We ran r2SCAN on NaGaGe$_{2}$O$_{6}$ in C2/c and found that its clamped-ion dielectric permittivity ε(∞) is 3.29, its ionic contribution to the dielectric constant is 5.76, its refractive index is 1.81, its Δn is 0.019, its normal-incidence reflectivity from ε$_{∞}$ is 0.084 and its electronic polarizability α$_{e}$ is 11.8 Å³ per formula unit.
When Sr2CoWO6 in P-1 is calculated with HSE06, the clamped-ion dielectric permittivity ε(∞) is 4.37, the refractive index is 2.09, the Δn is 0.009, the normal-incidence reflectivity from ε$_{∞}$ is 0.124 and the electronic polarizability α$_{e}$ is 15.8 Å³ per formula unit.
When AgCuS in Cmcm is calculated with r2SCAN, the clamped-ion dielectric permittivity ε(∞) is 9.98, the ionic contribution to the dielectric constant is 2.76, the refractive index is 3.16, the Δn is 0.422, the normal-incidence reflectivity from ε$_{∞}$ is 0.270 and the electronic polarizability α$_{e}$ is 9.84 Å³ per formula unit.
When WMoSe$_{4}$ in Cmm2 is calculated with HSE06, the clamped-ion dielectric permittivity ε(∞) is 11.7, the refractive index is 3.42, the Δn is 1.413, the normal-incidence reflectivity from ε$_{∞}$ is 0.299 and the electronic polarizability α$_{e}$ is 23.5 Å³ per formula unit.
When LuTa7O19 in P-6c2 is calculated with HSE06, the clamped-ion dielectric permittivity ε(∞) is 4.68, the refractive index is 2.16, the Δn is 0.049, the normal-incidence reflectivity from ε$_{∞}$ is 0.135 and the electronic polarizability α$_{e}$ is 43.5 Å³ per formula unit.
We ran r2SCAN+U and HSE06 on Sr3FeO4F in I4/mcm and found that its clamped-ion dielectric permittivity ε(∞) is 3.45, its ionic contribution to the dielectric constant is 20.5, its refractive index is 1.86, its Δn is 0.056, its normal-incidence reflectivity from ε$_{∞}$ is 0.090 and its electronic polarizability α$_{e}$ is 14.1 Å³ per formula unit.
When BaMgCr$_{2}$O$_{8}$ in P$\bar{3}$m1 is calculated with r2SCAN, the clamped-ion dielectric permittivity ε(∞) is 3.14, the ionic contribution to the dielectric constant is 5.65, the refractive index is 1.77, the Δn is 0.113, the normal-incidence reflectivity from ε$_{∞}$ is 0.078 and the electronic polarizability α$_{e}$ is 18.4 Å³ per formula unit.
When Sc$_{6}$ReO$_{12}$ in R$\bar{3}$ is calculated with r2SCAN and HSE06, the clamped-ion dielectric permittivity ε(∞) is 4.63, the ionic contribution to the dielectric constant is 21.7, the refractive index is 2.15, the Δn is 0.051, the normal-incidence reflectivity from ε$_{∞}$ is 0.133 and the electronic polarizability α$_{e}$ is 28.1 Å³ per formula unit.